{"formula": "Hf₃ZrC₃N", "sg": "Amm2", "xc": "r2SCAN", "energy of formation [eV per atom]": -1.42}
{"formula": "C₁₆H₂₂O₈", "sg": "P1̄", "xc": "r2SCAN+D3(BJ)", "energy of formation [eV per atom]": -0.43}
{"formula": "Cs₂In₃I₂Br₃", "sg": "C2/m", "xc": "LDA", "energy of formation [eV per atom]": -1.33}
{"formula": "CoMn", "sg": "P4/mmm", "xc": "r2SCAN", "remark": "doubtful: the cell isn't fully relaxed", "energy of formation [eV per atom]": 0.06}
{"formula": "ordered Cd₀.₅Hg₀.₅S₀.₅Se₀.₅", "sg": "Pmm2", "xc": "TM", "remark": "doubtful: it includes the strain energy of another functional's geometry", "energy of formation [eV per atom]": -0.32}
{"formula": "BaSr₄Ca intermetallic", "sg": "Amm2", "xc": "BEEF-vdW", "remark": "doubtful: it includes the strain energy of another functional's geometry", "energy of formation [eV per atom]": 0.02}
{"formula": "Zr₂IrNi₃ intermetallic", "sg": "R3̄m", "xc": "vdW-DF-C09", "remark": "doubtful: it includes the strain energy of another functional's geometry", "energy of formation [eV per atom]": -0.58}
{"formula": "MgCdS2", "sg": "P3m1", "xc": "r2SCAN", "energy of formation [eV per atom]": -1.25}